First-principles data

Compound, Space group, System, Method, Remark, Computed smallest direct gap [eV], observed
Lu2GaAlO6, P-6m2, -, DFT (PBEsol), -, 3.201, -
Ge₂CO₆, C222, -, HSE06@PBE, -, 4.957, -
SnGe₂SeTe₂, P3m1, under +3.6% shear between [0001] and [1-100], HSE06@PBE, -, 0.398, -
Pb2ZrTiO6, R3m, -, GW (G₀W₀@PBE), -, 3.880, -
Pb₇SeTe₆, C2/m, -, r2SCAN meta-GGA, -, 0.891, -
monoclinic Ag₃VO₄, -, +1.5% (001) biaxial strain, r2SCAN meta-GGA, -, 1.453, -
MgHgZnTe₃, Imm2, +1% uniaxial strain parallel to [010], PBEsol+U, -, 0.732, -
LaGaO3, I4/mcm, -, BLYP, -, 3.419, "LaGaO3 (orthorhombic perovskite, Pnma): band gap = 4.4 eV"
GeSb₂S₄, -, nanosheet, optB88-vdW, -, 0.474, -
Li₂MgSi₂O₆, R-3, -, HSE06@PBE, -, 5.577, -
kesterite-type Cu₂ZnSnS₄, -, -, DFT (PBEsol), doubtful: the gap is so narrow that the bands may be crossed or inverted, 0.128, -
Ga3PAs2, I-4m2, -, GW (G₀W₀@PBE), -, 1.373, -